First-principles data

Zr2TiHfO8 [Imm2] / DFT-r2SCAN / computed band gap 2.99 eV
Ca2Se3 [I41md] / HISS+SOC / computed band gap 1.27 eV
Zr2Pt2GaP [I-42d] / DFT-PBEsol (remark: doubtful) / electron effective mass 0.81 m_e
MgZnO2 [P4/mmm], +1% uniaxial strain along [110] / DFT-r2SCAN / computed band gap 2.25 eV [measured: Mg0.5Zn0.5O (alloy): band gap = 4.5 eV (film, metastable solid solution)]
CGe8Si3 [P3m1] / PET-OMAD-S (machine-learned potential) / elastic constant C44 40.10 GPa / Poisson's ratio (Hill average) 0.262 / Vickers hardness (empirical estimate) 6.680 GPa / longitudinal speed of sound in a polycrystal 5.405 km/s / transverse speed of sound in a polycrystal 3.071 km/s / elastic Debye temperature 374.6 K
W2CoRh [Pmm2] / DFT-PBEsol / resistivity at 300 K 14.0 μΩ cm
CuAgZnGeS4 [I-4], shear strain of +3.38% between the [110] and [001] directions / DFT-HSE06 / mean distance to the nearest neighbour 2.301 Å / shortest distance from Ag to its first shell of neighbours 2.512 Å / longest distance from Ag to its first shell of neighbours 2.524 Å
MgHfF6 [Fm-3m] / PET-MAD-S 1.6 (machine-learned potential) / longitudinal speed of sound in a polycrystal 5.628 km/s / transverse speed of sound in a polycrystal 3.084 km/s / elastic Debye temperature 408.6 K
Al4SnAs2Se [I-42m] / DFT-r2SCAN / hole mass (harmonic mean over directions) 0.385 m_e / highest zone-centre vibration of the computed cell 369.3 cm⁻¹
Ti4ZrN4 [I4/m], (001) biaxial strain, ε = -1.5% / r²SCAN+SOC / density of states within about 0.2 eV of the Fermi level 0.481 states/eV per atom
Mn2FeSi [F-43m] / DFT-HSE06 (remark: not the ground state) / density of states within about 0.2 eV of the Fermi level 0.511 states/eV per atom / spin polarisation near the Fermi level -57.65 % / largest spin moment on one atom 4.061 μB
Pt2CuZn [Pmmm] / DFT-HSE06 / transverse speed of sound in a polycrystal 2.013 km/s / elastic Debye temperature 280.2 K
SrCaGe2Se4 [P2/m] / DFT-r2SCAN / lowest optical phonon at the zone centre (negative if imaginary) -54.73 cm⁻¹ / mean electronic relative permittivity 9.256 / long-wavelength refractive index (mean over directions) 3.042
Hf3BC3 [P4/mmm] / HISS / density of states within about 0.2 eV of the Fermi level 0.136 states/eV per atom
1T-TiSe2 [P-3m1], uniaxial [11-20] strain of +2.4% / DFT (LDA) / density of states within about 0.2 eV of the Fermi level 0.334 states/eV per atom / mean Fermi velocity 4.215 10⁵ m/s / energy relative to the unstrained cell 3.365 meV/atom / uniaxial stress, positive in tension 2.642 GPa
Na2Pt [Fm-3m] / DFT-HSE06 / computed band gap 1.06 eV